Simulation summary

DFT-r2SCAN gives tetragonal SrPt3Sb (strontium platinum antimonide) (P4mm) a volume of 21.3 Å³ per atom. DFT-r2SCAN predicts that tetragonal antimony(III) oxide (P42/nmc) has an electronic permittivity of 5.49. HSE06+D3 gives Lu2CBr2 (R-3m) a calculated least direct gap of 1.80 eV and a density of 8.09 g/cm³. PBEsol, with HSE06's band energies predicts that hexagonal NaNbSe2 (sodium niobium selenide) (P63/mmc) (carriers: electrons) has an acoustic phonons' share of the electrons' resistance, to the nearest 5% of 10 % and an electrons' density-of-states mass on HSE06's bands of 1.93 mₑ. DFT-r2SCAN predicts that orthorhombic KLiO (potassium lithium oxide) (Cmce) has a density of 2.36 g/cm³ and a cohesive energy of 3.32 eV/atom. DFT-r2SCAN gives Mo6C2H (P-31m) a density of 9.20 g/cm³, an energy above competing phases of 77 meV/atom, a cohesive energy of 5.74 eV/atom and a states at Fermi level of 0.54 per eV per atom. DFT-PBEsol gives hexagonal Ba-Pd-Bi compound BaPdBi (P63/mmc) a phonon-limited resistivity at 300 K along the best direction of 50.37 μΩ cm, a ratio of the highest to the lowest resistivity by direction of 14.70, a phonon-limited resistivity at 77 K by Ziman's formula of 17.36 μΩ cm, a rise of the phonon-limited resistivity with temperature at 300 K of 0.34 % per K, a Drude lifetime of the electrons at 300 K of 4.3 fs and a plasma energy in PBEsol of 3.94 eV. DFT-PBEsol predicts that monoclinic BaAg2CuTe3 (barium silver copper telluride) (C2/m) has a net moment of 0.00 μB per atom. r²SCAN+rVV10 gives orthorhombic Lu-Cu-Pb compound Lu2Cu2Pb (Cmmm) an energy of formation of -0.40 eV per atom. DFT-r2SCAN gives monoclinic Sr2HfSnO6 (strontium hafnium tin oxide) (P21/m) a density-of-states mass of the electrons of 0.42 mₑ, an electron mass in the lightest direction of 0.37 mₑ, an electron mass in the heaviest direction of 0.53 mₑ, an electrons' distance to the next band at their edge of 1.30 eV, a density-of-states mass of the holes of 4.01 mₑ and a hole mass in the lightest direction of 2.55 mₑ. r²SCAN+rVV10 gives rhombohedral lithium nitrate (R-3c) a static permittivity of 6.4. DFT-r2SCAN gives hexagonal Rh-Pb-Sn compound Rh3PbSn2 (P-62m) a resistivity at 300 K of a square wire 8 nm wide in r2SCAN of 6.2 μΩ cm.